Relaxed structures from a DFT study of Te on As's site at the As core of the perfect 60° dislocation in GaAs (F-43m)

They can include metastable forms and reference structures, such as a clean host or a free molecule. Learned potentials proposed many of the starting structures, and made any amorphous part.

The defect in the dipole's cell (As287Ga288Te, charge +1), relaxed in r2SCAN:
576
Lattice="18.9511 -19.7375 -0.8986 22.6495 19.7375 0.508 0 0 16.0337" pbc="T T T"
As 24.827 -0.433 -0.229
As 23.02 -3.708 0.011
Ga 18.353 -2.877 -0.002
Ga 25.326 -2.87 0.014
Ga 23.184 -6.172 0.141
As 16.117 -3.758 0.086
As 20.64 -16.858 0.212
Ga 23.017 -16.021 0.209
As 23.187 -13.556 0.237
As 25.607 -10.274 0.231
Ga 20.929 -9.452 0.223
As 20.877 -6.991 0.163
As 27.959 -6.921 0.206
Ga 16.275 -6.204 0.224
As 30.338 -3.436 0.189
Ga 16.122 -16.035 0.27
As 16.276 -13.581 0.328
Ga 25.55 -12.764 0.252
Ga 18.579 -12.74 0.267
As 18.625 -10.284 0.267
Ga 27.953 -9.44 0.271
Ga 30.301 -5.992 0.272
Te 11.164 -0.646 0.315
Ga 14.072 -9.488 0.387
As 14.017 -7.063 0.39
Ga 11.671 -3.238 0.413
As 11.787 -10.29 0.512
Ga 32.876 -2.739 0.495
Ga 9.465 -6.395 0.62
As 7.152 -7.059 0.725
As 9.437 -4.002 0.743
As 40.42 -0.435 0.665
As 33.501 -0.318 0.739
Ga 35.911 0.446 0.695
As 36.461 2.868 0.839
Ga 5.156 -2.862 0.881
Ga 32.14 3.969 1.009
Ga 34.446 7.041 0.961
As 5.66 -0.434 1.085
Ga 1.187 0.446 1.05
Ga 8.05 0.361 1.117
As 8.812 2.748 1.139
As 29.904 3.111 1.144
As 32.133 6.358 1.061
Ga 27.564 7.072 1.241
Ga 29.812 10.27 1.164
Ga 11.367 3.464 1.285
As 11.316 6.007 1.252
Ga 13.657 6.929 1.331
As 13.658 9.447 1.276
As 27.52 9.492 1.258
Ga 25.326 13.586 1.342
Ga 25.45 3.742 1.412
As 18.413 6.158 1.41
As 25.316 6.187 1.353
Ga 20.719 6.986 1.404
As 20.671 9.446 1.377
Ga 16.005 10.274 1.35
Ga 22.975 10.281 1.352
As 23.024 12.738 1.381
As 16.063 12.761 1.355
Ga 18.423 13.558 1.398
As 25.492 16.04 1.422
As 16.27 2.847 1.469
As 23.216 2.86 1.505
Ga 18.574 3.695 1.494
As 18.618 16.022 1.459
Ga 20.991 16.865 1.467
As 14.476 -0.522 1.583
As 21.37 -0.44 1.75
Ga 16.719 0.405 1.673
Ga 23.627 0.422 1.732
As 28.276 -0.358 1.773
As 19.527 -3.716 2.026
Ga 21.803 -2.88 1.986
As 26.607 -3.657 2.063
Ga 14.952 -2.936 2.064
Ga 28.951 -2.771 2.121
Ga 30.27 0.904 2.067
Ga 19.533 -16.02 2.225
Ga 22.037 -12.732 2.242
As 22.093 -10.267 2.229
Ga 24.423 -9.452 2.225
As 17.425 -7.014 2.229
As 24.391 -6.977 2.161
Ga 19.704 -6.172 2.159
Ga 26.718 -6.137 2.186
As 17.199 -16.882 2.261
As 19.709 -13.562 2.264
Ga 15.182 -12.731 2.347
As 29.119 -10.318 2.294
Ga 17.486 -9.462 2.277
As 31.476 -6.887 2.308
As 15.202 -10.297 2.376
Ga 12.881 -6.292 2.422
As 12.777 -3.871 2.436
Ga 10.64 -9.526 2.539
Ga 33.854 -6.122 2.455
As 34.014 -3.637 2.506
As 10.615 -7.124 2.599
Ga 36.449 -2.862 2.57
As 36.967 -0.431 2.687
Ga 39.348 0.423 2.679
Ga 6.068 -6.215 2.756
Ga 8.445 -3.098 2.808
Ga 32.572 0.731 2.787
As 6.148 -3.781 2.856
Ga 35.464 3.789 2.863
As 35.541 6.211 2.944
As 33.173 3.087 2.981
As 9.015 -0.728 3.111
As 2.252 -0.413 3.052
Ga 4.619 0.447 3.096
As 5.196 2.868 3.111
Ga 7.643 3.627 3.144
Ga 30.998 7.113 3.089
As 30.965 9.515 3.147
Ga 28.764 3.904 3.165
As 7.757 6.115 3.163
As 28.72 6.311 3.227
Ga 10.137 6.893 3.238
As 12.677 2.717 3.322
As 24.113 9.456 3.348
Ga 12.488 10.321 3.26
Ga 26.393 10.303 3.279
As 26.421 12.74 3.329
As 26.601 2.913 3.423
Ga 15.002 3.647 3.43
As 14.884 6.129 3.358
As 21.887 6.161 3.414
Ga 17.214 6.971 3.4
Ga 24.166 7.007 3.362
As 17.181 9.447 3.363
Ga 19.511 10.265 3.381
As 19.57 12.73 3.399
Ga 21.898 13.564 3.396
Ga 24.423 16.89 3.443
Ga 13.152 0.256 3.463
As 19.775 2.861 3.524
Ga 22.049 3.706 3.494
As 22.091 16.023 3.462
As 17.911 -0.442 3.727
Ga 20.173 0.415 3.715
Ga 27.047 0.498 3.724
As 24.827 -0.433 3.78
As 23.02 -3.708 4.021
Ga 18.346 -2.879 4.007
Ga 25.326 -2.87 4.023
Ga 23.184 -6.172 4.149
As 16.107 -3.75 4.095
As 20.641 -16.858 4.221
Ga 23.018 -16.02 4.22
As 23.187 -13.555 4.246
As 25.607 -10.273 4.239
Ga 20.929 -9.452 4.232
As 20.877 -6.991 4.172
As 27.959 -6.92 4.215
Ga 16.273 -6.195 4.232
As 30.339 -3.435 4.197
Ga 16.122 -16.035 4.278
As 16.276 -13.581 4.337
Ga 25.55 -12.763 4.262
Ga 18.579 -12.74 4.276
As 18.625 -10.284 4.277
Ga 27.953 -9.439 4.28
Ga 30.301 -5.991 4.281
Ga 14.073 -9.489 4.398
As 14.02 -7.067 4.408
Ga 11.631 -3.011 4.439
As 11.125 -0.637 4.387
As 11.787 -10.289 4.52
Ga 32.877 -2.738 4.503
Ga 9.472 -6.378 4.631
As 7.16 -7.052 4.735
As 40.418 -0.435 4.675
As 33.502 -0.317 4.747
Ga 35.912 0.446 4.703
As 9.466 -3.993 4.757
As 36.461 2.869 4.847
Ga 5.16 -2.857 4.888
Ga 32.14 3.97 5.018
Ga 34.445 7.042 4.97
As 5.697 -0.439 5.088
Ga 8.115 0.342 5.096
Ga 1.185 0.446 5.063
As 8.818 2.747 5.149
As 32.133 6.358 5.07
As 29.904 3.111 5.152
Ga 27.564 7.074 5.249
Ga 29.814 10.277 5.173
Ga 11.355 3.461 5.284
As 11.315 6.007 5.262
Ga 13.654 6.928 5.338
As 13.658 9.447 5.285
As 27.522 9.494 5.266
Ga 25.45 3.743 5.421
As 18.41 6.155 5.418
As 25.317 6.188 5.362
Ga 20.716 6.984 5.413
As 20.67 9.445 5.385
Ga 16.004 10.273 5.359
Ga 22.974 10.281 5.36
As 23.025 12.738 5.39
As 16.063 12.761 5.363
Ga 18.423 13.557 5.407
Ga 25.328 13.587 5.35
As 25.497 16.04 5.43
As 16.259 2.841 5.475
As 23.216 2.86 5.513
Ga 18.564 3.691 5.502
As 18.618 16.021 5.468
Ga 20.991 16.865 5.476
As 14.45 -0.538 5.561
Ga 16.682 0.395 5.678
Ga 23.626 0.422 5.741
As 21.369 -0.44 5.76
As 28.277 -0.359 5.78
As 19.524 -3.715 6.034
Ga 21.801 -2.881 5.994
As 26.607 -3.657 6.071
Ga 14.934 -2.929 6.081
Ga 28.952 -2.771 6.129
Ga 30.271 0.905 6.075
Ga 19.533 -16.02 6.233
As 22.094 -10.267 6.238
Ga 24.424 -9.452 6.233
As 17.424 -7.011 6.237
As 24.391 -6.977 6.17
Ga 19.703 -6.171 6.168
Ga 26.718 -6.137 6.195
As 17.199 -16.882 6.269
As 19.709 -13.562 6.272
Ga 22.038 -12.732 6.251
As 29.118 -10.316 6.303
Ga 17.485 -9.459 6.285
As 31.476 -6.886 6.316
Ga 15.182 -12.731 6.356
As 15.202 -10.297 6.387
Ga 12.869 -6.267 6.422
As 12.751 -3.851 6.408
Ga 10.64 -9.524 6.548
Ga 33.854 -6.121 6.463
As 34.013 -3.637 6.514
As 10.614 -7.125 6.607
Ga 36.449 -2.861 6.579
As 36.966 -0.431 6.697
Ga 39.346 0.423 6.688
Ga 6.07 -6.21 6.763
Ga 8.452 -3.096 6.803
Ga 32.572 0.731 6.795
As 6.153 -3.778 6.864
Ga 35.464 3.79 6.871
As 33.173 3.086 6.99
As 35.541 6.212 6.953
As 9.043 -0.729 7.105
As 2.263 -0.414 7.057
Ga 4.638 0.44 7.09
As 5.2 2.865 7.117
Ga 7.645 3.625 7.147
Ga 30.998 7.114 7.097
Ga 28.764 3.905 7.174
As 7.758 6.115 7.171
As 28.72 6.312 7.236
Ga 10.137 6.895 7.244
As 30.965 9.516 7.155
As 12.67 2.711 7.32
Ga 12.488 10.321 7.268
Ga 26.394 10.304 7.287
As 26.423 12.741 7.336
Ga 13.145 0.244 7.44
As 26.601 2.913 7.431
Ga 14.992 3.643 7.434
As 14.882 6.126 7.365
As 21.886 6.16 7.421
Ga 17.211 6.969 7.408
Ga 24.164 7.007 7.37
As 17.181 9.445 7.371
As 24.113 9.456 7.356
Ga 19.51 10.265 7.39
As 19.571 12.73 7.407
Ga 21.899 13.564 7.404
Ga 24.426 16.89 7.45
As 19.771 2.86 7.53
Ga 22.046 3.705 7.502
As 22.093 16.023 7.469
As 17.9 -0.443 7.728
Ga 20.163 0.414 7.721
Ga 27.048 0.498 7.732
As 24.829 -0.433 7.787
As 23.02 -3.709 8.028
Ga 18.34 -2.878 8.014
Ga 25.326 -2.87 8.031
As 16.103 -3.751 8.102
As 20.641 -16.858 8.228
Ga 23.019 -16.022 8.224
As 25.607 -10.273 8.248
Ga 20.929 -9.452 8.24
As 20.877 -6.991 8.18
As 27.959 -6.921 8.224
Ga 16.269 -6.194 8.24
Ga 23.184 -6.172 8.158
As 30.338 -3.436 8.206
Ga 16.122 -16.036 8.286
As 16.277 -13.582 8.345
As 23.188 -13.557 8.254
Ga 25.551 -12.763 8.268
Ga 18.579 -12.739 8.284
As 18.625 -10.283 8.284
Ga 27.953 -9.439 8.288
Ga 30.301 -5.992 8.289
Ga 14.07 -9.481 8.404
As 14.013 -7.057 8.408
Ga 11.643 -3.016 8.433
As 11.137 -0.642 8.399
As 11.787 -10.289 8.528
Ga 32.876 -2.739 8.512
Ga 9.471 -6.373 8.638
As 7.16 -7.051 8.742
As 40.421 -0.435 8.682
Ga 35.91 0.446 8.712
As 9.471 -3.989 8.76
As 33.5 -0.318 8.756
Ga 5.161 -2.857 8.892
As 36.461 2.869 8.856
Ga 32.14 3.97 9.025
Ga 34.446 7.042 8.978
As 5.703 -0.44 9.093
Ga 8.124 0.338 9.078
Ga 1.188 0.445 9.065
As 32.133 6.359 9.078
As 8.819 2.746 9.154
As 29.905 3.111 9.16
Ga 29.814 10.278 9.181
Ga 11.353 3.46 9.279
As 11.315 6.007 9.268
Ga 13.653 6.927 9.344
Ga 27.564 7.075 9.257
As 13.658 9.446 9.293
As 27.522 9.495 9.274
Ga 25.45 3.743 9.429
As 18.409 6.154 9.425
As 25.316 6.188 9.37
Ga 20.716 6.983 9.421
As 20.67 9.444 9.394
Ga 16.003 10.273 9.366
Ga 22.974 10.281 9.368
As 23.026 12.737 9.398
As 16.063 12.76 9.372
Ga 18.423 13.557 9.414
Ga 25.328 13.587 9.357
As 25.497 16.04 9.437
As 16.258 2.839 9.479
As 23.216 2.86 9.52
Ga 18.562 3.69 9.509
As 18.619 16.021 9.476
Ga 20.991 16.865 9.483
As 14.444 -0.54 9.564
Ga 16.677 0.392 9.683
Ga 23.627 0.422 9.747
As 21.372 -0.441 9.762
As 28.277 -0.358 9.789
As 19.524 -3.716 10.039
Ga 21.801 -2.881 10.001
As 26.607 -3.657 10.08
Ga 14.934 -2.927 10.087
Ga 28.951 -2.771 10.138
Ga 30.27 0.905 10.084
Ga 19.533 -16.02 10.24
As 22.093 -10.267 10.246
Ga 24.423 -9.452 10.242
As 17.424 -7.013 10.243
As 24.391 -6.977 10.178
Ga 19.703 -6.171 10.175
Ga 26.718 -6.137 10.203
As 17.199 -16.882 10.277
As 19.709 -13.562 10.28
Ga 22.037 -12.732 10.258
As 29.119 -10.318 10.312
Ga 17.485 -9.46 10.293
As 31.476 -6.887 10.325
Ga 15.182 -12.732 10.362
As 15.202 -10.297 10.39
Ga 12.869 -6.267 10.428
As 12.751 -3.852 10.414
Ga 33.854 -6.121 10.471
As 34.014 -3.637 10.522
Ga 10.639 -9.526 10.555
As 10.614 -7.126 10.613
Ga 36.449 -2.862 10.586
As 36.967 -0.431 10.704
Ga 39.348 0.423 10.695
Ga 6.069 -6.213 10.769
Ga 8.45 -3.099 10.801
Ga 32.572 0.731 10.804
As 6.151 -3.78 10.87
Ga 35.464 3.789 10.88
As 33.173 3.086 10.998
As 35.541 6.211 10.961
As 9.044 -0.731 11.099
As 2.259 -0.414 11.063
Ga 4.631 0.44 11.086
As 5.199 2.865 11.125
Ga 7.645 3.628 11.148
Ga 30.998 7.114 11.105
Ga 28.764 3.904 11.182
As 7.758 6.116 11.179
As 28.719 6.311 11.244
As 30.965 9.516 11.162
As 12.673 2.714 11.319
Ga 10.138 6.891 11.251
Ga 12.488 10.321 11.276
Ga 26.393 10.304 11.295
As 26.422 12.74 11.344
Ga 13.123 0.248 11.427
As 26.601 2.913 11.439
Ga 14.999 3.643 11.44
As 14.882 6.125 11.372
As 21.887 6.161 11.429
Ga 17.212 6.969 11.415
Ga 24.165 7.007 11.378
As 17.181 9.445 11.379
As 24.113 9.456 11.364
Ga 19.51 10.264 11.398
As 19.57 12.729 11.415
Ga 21.898 13.564 11.411
As 19.774 2.859 11.536
Ga 22.048 3.706 11.509
As 22.091 16.022 11.477
Ga 24.424 16.889 11.455
As 17.916 -0.446 11.724
Ga 20.175 0.414 11.725
Ga 27.047 0.498 11.741
As 24.827 -0.433 11.796
As 23.019 -3.708 12.036
Ga 18.345 -2.88 12.021
Ga 25.325 -2.87 12.039
As 16.106 -3.753 12.107
As 20.641 -16.858 12.236
Ga 23.017 -16.021 12.23
Ga 20.929 -9.452 12.248
As 20.876 -6.991 12.188
As 27.959 -6.921 12.232
Ga 16.273 -6.196 12.248
Ga 23.184 -6.172 12.166
As 30.338 -3.436 12.214
Ga 16.122 -16.035 12.295
As 23.187 -13.556 12.262
Ga 25.55 -12.763 12.277
Ga 18.579 -12.74 12.292
As 18.625 -10.284 12.292
As 25.607 -10.274 12.256
Ga 27.953 -9.44 12.296
Ga 30.301 -5.992 12.298
As 16.276 -13.581 12.353
Ga 14.072 -9.49 12.409
As 14.019 -7.068 12.406
Ga 11.637 -3.009 12.427
As 11.123 -0.635 12.413
As 11.786 -10.291 12.536
Ga 32.877 -2.738 12.52
Ga 9.472 -6.381 12.643
As 7.158 -7.053 12.749
As 40.42 -0.435 12.69
Ga 35.912 0.445 12.72
As 9.472 -3.994 12.757
As 33.502 -0.317 12.764
Ga 5.156 -2.863 12.896
As 36.461 2.868 12.864
Ga 8.09 0.358 13.036
Ga 32.14 3.969 13.034
Ga 34.445 7.041 12.987
As 5.683 -0.442 13.099
Ga 1.187 0.445 13.073
As 32.132 6.358 13.086
As 8.816 2.749 13.161
As 29.904 3.111 13.169
Ga 29.813 10.275 13.188
Ga 11.358 3.453 13.278
As 11.318 6.002 13.279
Ga 27.564 7.074 13.265
As 13.658 9.447 13.301
As 27.522 9.494 13.283
Ga 25.45 3.743 13.437
As 18.411 6.155 13.433
As 25.316 6.187 13.378
Ga 13.656 6.928 13.351
Ga 20.718 6.984 13.429
As 20.671 9.444 13.402
Ga 16.004 10.274 13.374
Ga 22.974 10.28 13.376
As 23.024 12.737 13.406
As 16.063 12.761 13.38
Ga 18.423 13.557 13.422
Ga 25.326 13.586 13.364
As 25.492 16.039 13.445
As 14.476 -0.553 13.537
As 16.266 2.837 13.486
As 23.216 2.86 13.529
Ga 18.569 3.691 13.516
As 18.618 16.022 13.484
Ga 20.991 16.865 13.492
Ga 16.707 0.389 13.678
As 21.371 -0.44 13.773
As 28.276 -0.359 13.798
Ga 23.627 0.422 13.757
As 19.526 -3.716 14.048
Ga 21.802 -2.881 14.01
As 26.607 -3.657 14.088
Ga 14.959 -2.934 14.104
Ga 28.951 -2.771 14.146
Ga 30.27 0.904 14.091
Ga 19.533 -16.02 14.249
As 24.391 -6.977 14.186
Ga 19.704 -6.172 14.184
Ga 26.718 -6.137 14.211
As 17.199 -16.882 14.286
As 19.709 -13.562 14.289
Ga 22.037 -12.732 14.267
As 22.093 -10.267 14.255
As 29.119 -10.319 14.32
Ga 17.486 -9.462 14.301
Ga 24.423 -9.453 14.25
As 17.425 -7.014 14.252
As 31.476 -6.887 14.333
Ga 15.182 -12.732 14.372
As 15.202 -10.297 14.4
Ga 12.877 -6.297 14.427
As 12.773 -3.878 14.385
Ga 33.854 -6.122 14.48
As 34.013 -3.637 14.531
Ga 10.639 -9.53 14.563
As 10.613 -7.129 14.621
Ga 36.449 -2.862 14.595
As 36.967 -0.431 14.713
Ga 39.348 0.423 14.704
Ga 6.062 -6.224 14.778
Ga 8.435 -3.145 14.794
Ga 32.572 0.73 14.812
As 6.132 -3.79 14.88
Ga 35.464 3.789 14.888
As 33.173 3.086 15.007
As 35.541 6.211 14.969
As 8.849 -0.734 15.109
As 2.257 -0.413 15.072
Ga 4.626 0.448 15.099
As 5.195 2.868 15.133
Ga 30.997 7.112 15.113
Ga 7.64 3.624 15.16
Ga 28.763 3.903 15.191
As 7.757 6.113 15.187
As 30.964 9.514 15.17
As 12.701 2.754 15.343
As 28.719 6.31 15.252
Ga 10.136 6.891 15.259
Ga 12.488 10.32 15.284
Ga 26.391 10.3 15.303
As 26.601 2.913 15.447
As 14.891 6.143 15.381
As 21.887 6.16 15.438
Ga 17.222 6.978 15.424
Ga 24.165 7.006 15.387
As 17.184 9.451 15.388
As 24.111 9.454 15.373
Ga 19.513 10.267 15.406
As 19.571 12.732 15.424
As 26.416 12.736 15.353
Ga 21.899 13.565 15.42
Ga 13.397 0.365 15.465
As 19.774 2.86 15.547
Ga 15.032 3.671 15.452
Ga 22.049 3.705 15.518
As 22.092 16.023 15.486
Ga 24.424 16.89 15.465
As 17.91 -0.443 15.741
Ga 20.172 0.415 15.737
Ga 27.048 0.498 15.749
